At the r2SCAN level, S at an interstitial site in Cu (space group #225) (most stable site, S next to 6 Cu) shows a shortest sulfur-copper distance of 2.10 Å and a separation of the sulfur atom from the closest ideal S-neighboring copper lattice site of 1.64 Å.